With harmonic transition-state theory on RPBE//rev-vdW-DF2, we obtain for the splitting of surface-bound H2O2 into 2 surface-bound OH fragments on the (110) face of molybdenum already carrying 12.5 CO per square nanometer (in-plane cell area 1.12 nm²) (remark: no saddle was found on the path) a log10 of the backward rate constant in s⁻¹ (300 °C, per site at unit coverages) of -23.6.